Calculated properties

| crystal | symmetry | method | spin polarization of the current [%] |
|---|---|---|---|
| rhombohedral Ba4As2I | R-3m | r2SCAN+rVV10 | 42 |
| triclinic Cs(Cl2)(NO3)2 | P-1 | r²SCAN | -100 |
| orthorhombic LaSe2F | Imma | r²SCAN | 0.0 |
| monoclinic EuGdAuTe3 | P21/m | r2SCAN+rVV10 | 90 |
| Ce4NbO10 | R-3m | r2SCAN+U | 100 |
| monoclinic V6O13 (hexavanadium tridecaoxide) | C2/m | r2SCAN+U | 100 |
| trigonal EuCd2As2 | P-3m1 | r2SCAN+rVV10 | -6 |
| monoclinic BaBePuN3 | P21/m | r²SCAN | 100 |
| triclinic K5Np2F12 | P-1 | r2SCAN+U | 100 |
| Rb2BaZn3F12 | R-3m | r²SCAN | -100 |
| monoclinic EuTc(PO4)2 | C2/m | r²SCAN | 100 |
| triclinic Li2PaWO6 | P-1 | r²SCAN | 100 |